First-principles data

Hf3NbFe8 (P3m1) / PET-OMat-S (machine-learned potential) / energy of formation -0.26 eV/atom
SnNiCuIn (F-43m, No. 216) / r2SCAN+rVV10 (remark: doubtful: it includes the strain energy of another functional's geometry) / energy of formation 0.38 eV/atom
Al3GaZn6O12 (Cm, No. 8) / SevenNet-l3i5 (machine-learned potential) / energy of formation -1.95 eV/atom
BaSrTi2O6 (Fm-3m) / DFT-LDA / energy of formation -3.54 eV/atom